Simulation summary

Ca6 Pt1 Rh1 [P-31c, No. 163], neutral Rh-site vacancy (V_Rh), 32-atom cell, from the pure elements by r2SCAN → defect formation enthalpy ΔHf 1.03 eV